We ran HSE06 on a N–Ga defect pair (N_As–Ga_As) in zinc-blende gallium arsenide in F-43m, cubic (charge -1, spin 1/2, about C1 symmetry, nucleus: As with 4 Ga at 2.44 to 2.59 Å, 3.81 Å from the atom with the most spin) and found that its quadrupole coupling constant e²qQ/h of ⁷⁵As is -13.2 MHz, its quadrupolar asymmetry parameter ηQ is 0.81, its net spin within the atom's Voronoi cell is 0.042 electrons, its Ns↑ − Ns↓ in the atom's PAW sphere is 0.003 electrons, its integrated p spin density inside the atomic PAW sphere is 0.022 electrons and its integrated d spin density inside the atomic PAW sphere is 0.001 electrons.